{"compound": "Sc4NbN5", "space_group": "Immm, No. 71", "method": "r²SCAN", "maximum ρλ over the transport axes [×10⁻¹⁶ Ω m²]": 128}
{"compound": "V3Mn2Al", "space_group": "P4mm, No. 99", "method": "r²SCAN", "maximum ρλ over the transport axes [×10⁻¹⁶ Ω m²]": 55.4, "spin polarization P of the electric current [%]": -20}
{"compound": "MoNi2Rh", "space_group": "Pnma", "method": "r²SCAN", "maximum ρλ over the transport axes [×10⁻¹⁶ Ω m²]": 23.7}
{"compound": "YMg6Al", "space_group": "Amm2, No. 38", "method": "r²SCAN", "maximum ρλ over the transport axes [×10⁻¹⁶ Ω m²]": 15.5}
{"compound": "Hf5Ru6Sn", "space_group": "Immm", "method": "r²SCAN", "maximum ρλ over the transport axes [×10⁻¹⁶ Ω m²]": 187}
{"compound": "La6Ir3In", "space_group": "P21/m", "method": "r²SCAN", "maximum ρλ over the transport axes [×10⁻¹⁶ Ω m²]": 63.3}
{"compound": "ScRhP", "space_group": "P21/m, No. 11", "method": "r²SCAN", "maximum ρλ over the transport axes [×10⁻¹⁶ Ω m²]": 56.7}
{"compound": "Sr3Zn2Si2", "space_group": "C2/m, No. 12", "method": "r²SCAN", "maximum ρλ over the transport axes [×10⁻¹⁶ Ω m²]": 47.4}
{"compound": "Sc6Ge2SbSe3", "space_group": "C2/m, No. 12", "method": "r²SCAN", "maximum ρλ over the transport axes [×10⁻¹⁶ Ω m²]": 41.8}
{"compound": "NbPt8Zn2", "space_group": "C2/m", "method": "r²SCAN", "maximum ρλ over the transport axes [×10⁻¹⁶ Ω m²]": 21.4}
{"compound": "Ca2Ni3PtAs4", "space_group": "P-4m2, No. 115", "method": "r²SCAN", "maximum ρλ over the transport axes [×10⁻¹⁶ Ω m²]": 20.7}
{"compound": "La2Ru5Si4", "space_group": "Fmmm, No. 69", "method": "r²SCAN", "maximum ρλ over the transport axes [×10⁻¹⁶ Ω m²]": 55.0}
{"compound": "Au6Zn8In", "space_group": "R-3, No. 148", "method": "r²SCAN", "maximum ρλ over the transport axes [×10⁻¹⁶ Ω m²]": 13.5}
{"compound": "TaPdZn2", "space_group": "P4/mmm, No. 123", "method": "r²SCAN", "maximum ρλ over the transport axes [×10⁻¹⁶ Ω m²]": 12.7}
{"compound": "V5Zn2", "space_group": "I4/mmm, No. 139", "method": "r²SCAN", "maximum ρλ over the transport axes [×10⁻¹⁶ Ω m²]": 73.6}
{"compound": "Tl4Se2S", "space_group": "Cmcm, No. 63", "method": "r²SCAN+rVV10", "maximum ρλ over the transport axes [×10⁻¹⁶ Ω m²]": 795}